Relaxed structures from a DFT study of interstitial Cu at the Ga core of the 30° Shockley partial in GaP (F-43m)

They can include metastable forms and reference structures, such as a clean host or a free molecule. Learned potentials proposed many of the starting structures, and made any amorphous part.

The defect in the perfect supercell (CuGa288P288, charge -3), relaxed in r2SCAN:
577
Lattice="20.0321 -18.8864 0 20.0321 18.8864 0 0 0 15.4207" pbc="T T T"
P 20.032 -16.526 -0.001
P 15.58 -13.377 -0.001
P 11.128 -10.227 -0.001
Ga 8.906 -6.292 0
P 35.616 -3.936 0
Ga 4.456 -3.146 0
P 4.454 -0.785 -0.001
P 31.16 -0.786 0
P 37.838 -0.788 0.001
Ga 0 -0.002 0
Ga 33.387 -0.002 0
P 20.035 2.359 0
P 33.387 2.361 -0.001
Ga 15.584 3.145 0.003
Ga 22.26 3.147 0
Ga 35.613 3.147 0
P 15.585 5.504 0.012
P 22.261 5.508 0.003
P 28.933 5.516 -0.001
Ga 17.808 6.295 0.006
Ga 24.485 6.298 0.002
Ga 31.161 6.298 0
P 17.81 8.655 0.012
P 24.486 8.659 0.003
Ga 13.359 9.444 0.017
Ga 20.035 9.443 0.008
Ga 26.71 9.449 0.002
P 13.357 11.803 0.046
P 20.04 11.804 0.016
P 26.713 11.809 0.002
Ga 15.583 12.588 0.018
Ga 22.263 12.591 0.008
P 22.264 14.952 0.001
Ga 17.808 15.736 0.002
Ga 18.918 -15.739 1.926
P 18.918 -13.378 1.925
P 25.597 -13.377 1.923
Ga 14.466 -12.588 1.926
Ga 21.142 -12.591 1.923
P 14.466 -10.227 1.925
P 21.142 -10.231 1.922
P 27.822 -10.229 1.923
Ga 10.015 -9.439 1.927
Ga 16.691 -9.442 1.923
Ga 23.367 -9.444 1.921
P 10.017 -7.078 1.927
P 16.688 -7.082 1.922
P 23.359 -7.084 1.915
P 30.054 -7.084 1.912
Ga 12.241 -6.292 1.925
Ga 18.912 -6.295 1.919
Ga 25.584 -6.296 1.917
P 5.568 -3.932 1.928
P 12.242 -3.932 1.925
P 18.919 -3.935 1.921
P 25.599 -3.935 1.92
P 32.279 -3.94 1.915
Ga 27.83 -3.153 1.921
Ga 34.502 -3.15 1.929
Ga 7.791 -3.144 1.926
Ga 14.468 -3.147 1.924
Ga 21.146 -3.149 1.921
P 1.114 -0.787 1.928
P 7.792 -0.785 1.925
P 14.469 -0.787 1.924
P 21.147 -0.788 1.924
P 27.825 -0.788 1.923
P 34.5 -0.787 1.929
Ga 3.338 0.001 1.926
Ga 10.017 0.003 1.924
Ga 16.697 -0.004 1.925
Ga 23.375 -0.002 1.925
Ga 30.045 0.013 1.922
Ga 36.724 -0.001 1.929
P 3.339 2.361 1.925
P 10.017 2.362 1.924
P 16.698 2.355 1.927
P 23.373 2.36 1.927
P 30.048 2.373 1.922
P 36.726 2.361 1.927
Ga 5.564 3.15 1.925
Ga 12.245 3.147 1.923
Ga 18.923 3.145 1.928
Ga 25.599 3.148 1.926
Ga 32.275 3.151 1.925
P 12.245 5.504 1.923
P 18.924 5.505 1.931
P 25.599 5.51 1.928
P 32.274 5.513 1.927
Ga 7.791 6.298 1.925
Ga 14.468 6.303 1.937
Ga 21.149 6.293 1.931
Ga 27.821 6.303 1.926
P 14.463 8.665 1.95
P 21.15 8.655 1.933
P 27.823 8.663 1.928
Ga 10.019 9.444 1.925
Ga 16.69 9.446 1.936
Ga 23.374 9.444 1.931
P 23.379 11.805 1.932
Ga 18.913 12.589 1.94
Ga 25.6 12.595 1.93
P 18.926 14.951 1.927
Ga 21.148 15.738 1.927
Ga 32.286 -6.305 1.986
P 16.685 11.807 1.952
Ga 24.481 -12.593 3.85
P 24.48 -10.232 3.848
Ga 20.029 -9.445 3.849
P 20.021 -7.083 3.845
P 26.689 -7.082 3.842
Ga 22.244 -6.297 3.841
Ga 28.916 -6.316 3.82
P 22.257 -3.935 3.848
P 28.949 -3.943 3.841
P 35.626 -3.94 3.847
Ga 24.485 -3.152 3.847
Ga 31.176 -3.123 3.823
P 31.155 -0.767 3.848
Ga 28.933 3.162 3.848
Ga 11.134 6.293 3.849
P 11.138 8.646 3.843
P 20.033 -16.526 3.853
Ga 22.259 -15.74 3.853
P 15.58 -13.375 3.853
P 22.256 -13.379 3.851
Ga 17.807 -12.591 3.853
P 11.129 -10.225 3.854
P 17.804 -10.23 3.851
Ga 13.356 -9.441 3.853
Ga 26.707 -9.443 3.851
P 13.354 -7.08 3.852
Ga 8.906 -6.293 3.856
Ga 15.58 -6.295 3.851
P 8.905 -3.932 3.854
P 15.582 -3.934 3.851
Ga 4.454 -3.147 3.855
Ga 11.131 -3.146 3.853
Ga 17.808 -3.15 3.85
P 4.453 -0.786 3.854
P 11.131 -0.786 3.852
P 17.809 -0.788 3.853
P 24.488 -0.788 3.852
P 37.839 -0.787 3.858
Ga 0 -0.001 3.855
Ga 6.679 0 3.853
Ga 13.357 0 3.851
Ga 20.035 -0.001 3.853
Ga 26.715 0.001 3.851
Ga 33.387 0.003 3.857
P 6.678 2.36 3.851
P 13.357 2.36 3.852
P 20.035 2.36 3.856
P 26.711 2.364 3.853
P 33.388 2.366 3.854
Ga 8.904 3.149 3.851
Ga 15.583 3.145 3.853
Ga 22.261 3.147 3.855
Ga 35.615 3.151 3.854
P 8.904 5.509 3.853
P 15.585 5.503 3.856
P 22.261 5.508 3.858
P 28.934 5.521 3.853
Ga 17.808 6.295 3.857
Ga 24.485 6.296 3.857
Ga 31.163 6.301 3.854
P 17.81 8.654 3.859
P 24.486 8.657 3.859
Ga 20.033 9.442 3.859
Ga 26.711 9.447 3.857
Ga 13.349 9.483 3.872
P 20.04 11.802 3.86
P 26.712 11.807 3.857
Ga 15.54 12.583 3.875
Ga 22.262 12.591 3.857
P 22.261 14.952 3.856
Ga 17.812 15.734 3.854
P 13.299 11.843 3.97
P 29.988 -7.128 5.742
P 32.299 -3.863 5.744
Ga 18.922 -15.734 5.781
P 18.919 -13.374 5.781
P 25.588 -13.387 5.777
Ga 14.469 -12.585 5.781
Ga 21.143 -12.59 5.779
P 14.468 -10.225 5.781
P 21.139 -10.231 5.776
P 27.808 -10.246 5.78
Ga 10.016 -9.439 5.783
Ga 16.692 -9.441 5.779
Ga 23.364 -9.446 5.774
P 10.017 -7.079 5.783
P 16.691 -7.081 5.778
P 23.346 -7.085 5.769
Ga 12.241 -6.292 5.781
Ga 18.915 -6.295 5.776
Ga 25.56 -6.296 5.756
P 5.566 -3.933 5.783
P 12.243 -3.932 5.78
P 18.92 -3.935 5.778
P 25.599 -3.937 5.773
Ga 27.828 -3.15 5.761
Ga 7.79 -3.145 5.782
Ga 14.469 -3.146 5.779
Ga 21.147 -3.149 5.777
Ga 34.523 -3.124 5.755
P 1.113 -0.789 5.782
P 7.791 -0.785 5.78
P 14.469 -0.786 5.779
P 21.149 -0.788 5.779
P 27.828 -0.786 5.776
P 34.511 -0.767 5.786
Ga 3.336 -0.002 5.782
Ga 10.016 0.002 5.779
Ga 16.696 0 5.78
Ga 23.377 -0.003 5.78
Ga 30.038 0.034 5.762
Ga 36.732 0.013 5.786
P 3.336 2.357 5.781
P 10.016 2.362 5.778
P 16.695 2.36 5.782
P 23.375 2.36 5.782
P 30.046 2.386 5.776
P 36.731 2.371 5.782
Ga 5.56 3.143 5.779
Ga 12.243 3.148 5.78
Ga 18.922 3.147 5.782
Ga 25.6 3.148 5.782
Ga 32.277 3.158 5.78
P 12.244 5.506 5.778
P 18.921 5.508 5.786
P 25.599 5.51 5.784
P 32.276 5.518 5.782
Ga 7.78 6.287 5.782
Ga 14.47 6.291 5.779
Ga 21.147 6.295 5.786
Ga 27.823 6.301 5.783
P 14.475 8.645 5.776
P 21.147 8.656 5.788
P 27.823 8.662 5.784
Ga 10.001 9.414 5.752
Ga 16.694 9.443 5.787
Ga 23.372 9.444 5.786
P 16.707 11.801 5.778
P 23.374 11.805 5.787
Ga 18.924 12.59 5.783
Ga 25.597 12.593 5.785
P 18.924 14.95 5.784
Ga 21.145 15.737 5.784
Ga 32.154 -6.209 5.998
Ga 28.807 -6.383 7.642
Ga 31.201 -2.998 7.641
P 20.03 -16.529 7.709
Ga 22.255 -15.745 7.708
P 15.585 -13.367 7.71
P 22.25 -13.386 7.706
Ga 17.811 -12.586 7.709
Ga 24.475 -12.604 7.706
P 11.13 -10.226 7.71
P 17.807 -10.226 7.707
P 24.464 -10.246 7.705
Ga 26.685 -9.478 7.705
Ga 13.357 -9.441 7.709
Ga 20.033 -9.443 7.706
P 13.355 -7.08 7.708
P 20.027 -7.082 7.705
P 26.602 -7.118 7.707
Ga 8.905 -6.293 7.71
Ga 15.581 -6.295 7.707
Ga 22.25 -6.296 7.704
P 8.905 -3.932 7.709
P 15.582 -3.934 7.706
P 22.261 -3.935 7.704
P 28.94 -3.937 7.691
P 35.616 -3.944 7.696
Ga 24.49 -3.152 7.704
Ga 4.454 -3.147 7.711
Ga 11.131 -3.146 7.707
Ga 17.808 -3.149 7.705
P 4.453 -0.787 7.709
P 11.131 -0.785 7.707
P 17.809 -0.788 7.707
P 24.49 -0.789 7.707
P 37.839 -0.79 7.71
P 31.16 -0.673 7.715
Ga 6.679 0 7.708
Ga 13.357 0.001 7.707
Ga 20.034 -0.001 7.707
Ga 26.716 -0.003 7.707
Ga 33.412 0.035 7.712
P 6.678 2.361 7.707
P 13.357 2.361 7.707
P 20.035 2.36 7.71
P 26.712 2.362 7.71
P 33.396 2.386 7.71
Ga 8.905 3.149 7.707
Ga 15.582 3.148 7.71
Ga 22.26 3.148 7.71
Ga 28.935 3.158 7.71
Ga 35.622 3.16 7.71
P 8.906 5.508 7.705
P 15.581 5.508 7.713
P 22.26 5.509 7.713
P 28.934 5.518 7.712
Ga 11.132 6.299 7.704
Ga 17.805 6.297 7.714
Ga 24.485 6.297 7.712
Ga 31.163 6.3 7.711
P 11.14 8.658 7.692
P 17.807 8.657 7.716
P 24.485 8.658 7.713
Ga 13.387 9.416 7.714
Ga 20.032 9.445 7.715
Ga 26.71 9.447 7.712
P 20.034 11.805 7.717
P 26.711 11.807 7.712
Ga 15.619 12.57 7.716
Ga 22.259 12.591 7.714
P 22.26 14.952 7.712
Ga 17.805 15.734 7.71
Ga 20.031 18.882 7.711
P 13.419 11.76 7.75
Cu 30.902 -5.324 8.168
Ga 18.918 -15.739 9.637
P 18.918 -13.378 9.636
P 25.596 -13.379 9.634
Ga 14.469 -12.585 9.638
Ga 21.142 -12.593 9.634
P 14.468 -10.225 9.637
P 21.139 -10.232 9.635
P 27.824 -10.231 9.628
Ga 10.016 -9.439 9.638
Ga 16.693 -9.44 9.635
Ga 23.364 -9.447 9.635
P 10.016 -7.079 9.638
P 16.691 -7.08 9.634
P 23.35 -7.087 9.637
P 30.057 -7.093 9.623
Ga 12.241 -6.292 9.636
Ga 18.916 -6.294 9.634
P 5.566 -3.932 9.638
P 12.243 -3.932 9.635
P 18.92 -3.934 9.633
P 25.599 -3.936 9.634
P 32.289 -3.937 9.627
Ga 34.517 -3.151 9.628
Ga 7.79 -3.145 9.636
Ga 14.468 -3.146 9.634
Ga 21.147 -3.149 9.632
Ga 27.827 -3.15 9.616
P 1.114 -0.787 9.639
P 7.791 -0.785 9.636
P 14.469 -0.786 9.634
P 21.148 -0.787 9.634
P 27.826 -0.786 9.637
P 34.503 -0.787 9.634
Ga 3.338 0 9.637
Ga 10.016 0.003 9.635
Ga 16.696 0 9.635
Ga 23.376 -0.002 9.634
Ga 36.725 0 9.635
P 3.338 2.36 9.636
P 10.017 2.362 9.635
P 16.696 2.359 9.637
P 23.374 2.36 9.637
P 30.046 2.385 9.644
P 36.727 2.363 9.638
Ga 5.564 3.148 9.635
Ga 12.243 3.149 9.634
Ga 18.922 3.147 9.638
Ga 25.6 3.148 9.637
Ga 32.276 3.157 9.64
P 12.243 5.508 9.633
P 18.921 5.508 9.64
P 25.598 5.51 9.639
P 32.276 5.517 9.64
Ga 7.79 6.296 9.63
Ga 14.472 6.286 9.65
Ga 21.147 6.295 9.641
Ga 27.822 6.301 9.64
P 21.147 8.656 9.642
P 27.823 8.662 9.64
Ga 10.025 9.431 9.624
Ga 16.696 9.442 9.646
Ga 23.372 9.444 9.641
P 23.374 11.805 9.642
Ga 25.597 12.594 9.64
P 18.922 14.951 9.639
Ga 21.145 15.739 9.639
Ga 32.398 -6.385 9.726
Ga 25.564 -6.294 9.655
Ga 30.037 0.032 9.662
P 14.475 8.641 9.655
P 16.713 11.804 9.658
Ga 18.931 12.591 9.653
Ga 28.943 -6.309 11.55
P 28.946 -3.94 11.546
P 20.033 -16.526 11.565
Ga 22.259 -15.739 11.563
P 15.58 -13.377 11.565
P 22.258 -13.378 11.562
Ga 17.806 -12.593 11.564
Ga 24.485 -12.592 11.561
P 11.129 -10.225 11.566
P 17.804 -10.231 11.563
P 24.485 -10.23 11.559
Ga 13.356 -9.441 11.565
Ga 20.03 -9.445 11.562
Ga 26.714 -9.441 11.556
P 13.354 -7.08 11.563
P 20.023 -7.084 11.563
P 26.71 -7.08 11.558
Ga 8.905 -6.293 11.565
Ga 15.579 -6.295 11.561
Ga 22.247 -6.297 11.565
P 8.905 -3.932 11.564
P 15.582 -3.934 11.561
P 22.257 -3.935 11.561
P 35.619 -3.938 11.564
Ga 24.485 -3.151 11.56
Ga 4.454 -3.146 11.566
Ga 11.131 -3.146 11.562
Ga 17.808 -3.148 11.561
Ga 31.178 -3.15 11.553
P 4.453 -0.785 11.565
P 11.131 -0.786 11.562
P 17.809 -0.788 11.562
P 24.487 -0.788 11.563
P 31.16 -0.786 11.564
P 37.839 -0.788 11.565
Ga 0 -0.001 11.566
Ga 6.68 0.001 11.564
Ga 13.357 0 11.562
Ga 20.034 -0.001 11.562
Ga 26.714 0.001 11.563
Ga 33.387 -0.004 11.562
P 6.679 2.362 11.562
P 13.357 2.36 11.562
P 20.034 2.36 11.565
P 26.71 2.364 11.566
P 33.387 2.361 11.565
Ga 8.905 3.15 11.562
Ga 15.584 3.143 11.568
Ga 22.259 3.148 11.565
Ga 35.614 3.148 11.565
Ga 28.933 3.161 11.571
P 8.906 5.511 11.56
P 15.587 5.5 11.574
P 22.259 5.509 11.568
P 28.933 5.52 11.57
Ga 11.135 6.295 11.563
Ga 17.809 6.294 11.57
Ga 24.484 6.297 11.567
Ga 31.162 6.301 11.567
P 11.136 8.654 11.56
P 17.811 8.654 11.574
P 24.485 8.658 11.569
Ga 13.369 9.41 11.591
Ga 20.035 9.443 11.572
Ga 26.71 9.448 11.567
P 20.044 11.803 11.578
P 26.71 11.808 11.567
Ga 15.62 12.59 11.594
Ga 22.266 12.592 11.573
P 22.261 14.953 11.567
Ga 17.811 15.735 11.567
P 13.409 11.769 11.67
Ga 18.918 -15.739 13.491
P 18.919 -13.378 13.491
P 25.598 -13.376 13.489
Ga 14.466 -12.59 13.492
Ga 21.143 -12.59 13.49
P 14.466 -10.229 13.492
P 21.144 -10.23 13.488
P 27.825 -10.227 13.486
Ga 10.015 -9.438 13.493
Ga 16.69 -9.442 13.49
Ga 23.371 -9.443 13.487
P 10.016 -7.078 13.493
P 16.687 -7.082 13.489
P 23.369 -7.082 13.487
P 30.053 -7.082 13.486
Ga 12.24 -6.292 13.491
Ga 18.911 -6.295 13.489
Ga 25.597 -6.297 13.486
Ga 32.275 -6.295 13.55
P 5.567 -3.932 13.493
P 12.242 -3.932 13.49
P 18.919 -3.935 13.488
P 25.602 -3.936 13.485
P 32.276 -3.937 13.488
Ga 27.833 -3.154 13.476
Ga 34.502 -3.153 13.489
Ga 7.791 -3.144 13.492
Ga 14.468 -3.146 13.489
Ga 21.146 -3.149 13.488
P 1.115 -0.786 13.494
P 7.792 -0.784 13.491
P 14.469 -0.787 13.489
P 21.146 -0.788 13.489
P 27.826 -0.79 13.488
P 34.5 -0.79 13.492
Ga 3.338 0.002 13.492
Ga 10.017 0.003 13.49
Ga 16.696 -0.002 13.491
Ga 23.374 -0.001 13.489
Ga 30.05 0 13.491
Ga 36.724 -0.002 13.493
P 3.34 2.362 13.491
P 10.017 2.362 13.489
P 16.696 2.357 13.495
P 23.373 2.36 13.492
P 30.049 2.364 13.493
P 36.725 2.36 13.493
Ga 12.244 3.147 13.491
Ga 18.922 3.146 13.493
Ga 25.599 3.148 13.493
Ga 32.274 3.148 13.492
Ga 5.565 3.151 13.49
P 12.245 5.506 13.491
P 18.922 5.507 13.498
P 25.598 5.511 13.495
P 32.274 5.51 13.493
Ga 7.793 6.299 13.488
Ga 14.475 6.285 13.504
Ga 21.148 6.294 13.497
Ga 27.82 6.305 13.495
P 14.479 8.642 13.516
P 21.148 8.656 13.5
P 27.822 8.664 13.495
Ga 10.022 9.444 13.486
Ga 16.701 9.439 13.504
Ga 23.373 9.445 13.497
P 16.713 11.8 13.519
P 23.377 11.806 13.5
Ga 18.933 12.589 13.508
Ga 25.599 12.595 13.496
P 18.926 14.951 13.496
Ga 21.148 15.739 13.495
Ga 22.259 -15.739 15.419
P 22.258 -13.378 15.417
Ga 17.806 -12.592 15.418
Ga 24.485 -12.591 15.416
P 17.805 -10.23 15.417
P 24.485 -10.23 15.415
Ga 13.355 -9.442 15.419
Ga 20.031 -9.444 15.415
Ga 26.711 -9.442 15.415
P 13.352 -7.081 15.418
P 20.026 -7.082 15.413
P 26.71 -7.08 15.415
Ga 15.577 -6.296 15.416
Ga 22.251 -6.297 15.411
Ga 28.942 -6.295 15.412
P 8.905 -3.932 15.419
P 15.58 -3.935 15.416
P 22.26 -3.935 15.414
P 28.938 -3.935 15.41
Ga 17.806 -3.15 15.416
Ga 31.164 -3.153 15.414
Ga 11.131 -3.146 15.418
Ga 24.488 -3.149 15.413
P 11.131 -0.785 15.417
P 17.809 -0.79 15.418
P 24.485 -0.787 15.417
Ga 6.68 0.001 15.419
Ga 13.358 -0.002 15.417
Ga 20.034 -0.001 15.417
Ga 26.712 -0.003 15.416
P 6.679 2.363 15.417
P 13.359 2.358 15.417
P 26.711 2.361 15.419
Ga 8.906 3.15 15.417
Ga 28.935 3.156 15.417
P 8.905 5.511 15.417
Ga 11.132 6.296 15.417
P 11.133 8.655 15.417
